Calculated properties

According to PBEsol on HSE06 geometries, a P-for-O substitution (P_O) in magnesia in Fm-3m, cubic (charge +1, spin 1, about D3d symmetry, nucleus: Mg with 5 O at 1.93 to 2.15 Å and 1 P at 2.35 Å, 2.35 Å from the atom with the most spin, mean of 6 alike) has a ²⁵Mg nuclear quadrupole coupling constant of -7.61 MHz and an atomic spin population (Voronoi partitioning) of 0.038 electrons.